Within r2SCAN, S in the core of the Σ13 (510)[001] STGB in FCC Cu (segregant areal density 1.02 nm^-2) (remark: this method missed its lab check) is found to have a minimum segregation energy over all sites, relative to the most stable bulk Cu site (negative if bound) of -1.09 eV.

An O atom (bonded to 1 In and 2 Ga at 1.84 to 2.16 Å) in InGaZnO4 (amorphous) (no defects, quench #6) was studied in HSE06 on r²SCAN geometries (remark: such values missed their lab check; a learned potential made the glass), where its ¹⁷O quadrupolar coupling constant C_Q equals 4.08 MHz.

trigonal O2 Si1 (space group P3_121) (α-quartz, uniaxial compression along [0001], all other stress components relaxed) was studied in r2SCAN (remark: past the first instability in r2SCAN), where its ε_trans (⊥ load, ⊥ [2-1-10]) at ε_axial = −24% equals 12.7 %.

An O atom (neighbours Ga at 1.80 Å (which has 4 O), Ga at 1.82 Å (3 O), In at 2.16 Å (6 O); 2.61 Å from the defect) at an O vacancy holding one H (charge +1; as H on metal; the missing O was bonded to 1 In and 2 Ga; nearest metals Ga at 1.9 Å, Ga at 1.9 Å, In at 2.7 Å, Zn at 3.4 Å and In at 3.5 Å) in amorphous InGaZnO_x (In/Ga/Zn molar ratio 1/3/2) was studied in LAK ΔSCF on r²SCAN geometries (remark: not checked against measurements; a learned potential made the glass; without the cell's charged background, about 0.2 eV higher per unit of positive charge), where its oxygen 1s core-level binding energy minus its mean value in the film without defects equals 0.31 eV.

the reaction Ti(CH3CH(CH3)O)2* + H* → Ti(CH3CH(CH3)O)* + CH3CH(CH3)OH* on Si-terminated C49-TiSi2(021) (axes a < c < b) was studied in optB88-vdW//rev-vdW-DF2 (remark: this method puts whole depositions too far uphill; the surface itself rearranges), where its reaction energy with each species adsorbed separately equals 1.36 eV.

the reaction Al(CH3)Br2* → AlBr2* + CH3* on Al-terminated Al3Ta(110) was studied in RPBE//rev-vdW-DF2 (remark: this method puts whole depositions too far uphill), where its reaction energy with each species adsorbed separately equals 0.46 eV.

Within r²SCAN+SOC + a Boltzmann size-effect model, IrO2 (space group P42/mnm) (averaged over orientations, single crystal with fully diffuse surfaces) (remark: not checked against measurements; its bulk resistivity comes from a calculation that missed its lab check) is found to have a thin-film resistivity at 295 K and 5 nm thickness of 27.9 μΩ cm, a thin-film resistivity at 295 K and 10 nm thickness of 21.0 μΩ cm, a thin-film resistivity at 295 K and 20 nm thickness of 17.2 μΩ cm and a thin-film resistivity at 295 K and 50 nm thickness of 15.0 μΩ cm.

Cl in place of one Al atom 5.7 Å below the Al-terminated NiAl(100) surface was studied in rev-vdW-DF2, where its height of Cl relative to the top atomic plane of the clean surface equals -5.66 Å, its off-site displacement of Cl equals 0.25 Å, its shortest d(Cl–Ni) equals 2.46 Å, its shortest d(Cl–Al) equals 2.71 Å, its net Bader charge of Cl equals -0.63 e and its largest shift in a host atom's position equals 0.17 Å.